First-principles data

α-cristobalite SiO$_{2}$(101) with a single-silanol density of 4.9 nm⁻², reaction O-Zr(NMe2)3* + H2 → O-ZrH(NMe2)2* + HNMe2 (co-reactant's ligand exchange; following O-H* + Zr(NMe2)4 → O-Zr(NMe2)3* + HNMe2; the grafted Zr is bonded to one O and one OH of the surface), periodic cell with a 1.63 nm² cross section; r2SCAN+rVV10 (remark: the starting surface has a lower form); highest occupied level of the slab (before the step, relative to vacuum): -4.99 eV; lowest unoccupied level of the slab (before the step, relative to vacuum): -1.20 eV; change in the cell's outward dipole (at the transition state, from the surface before the step): -0.15 e Å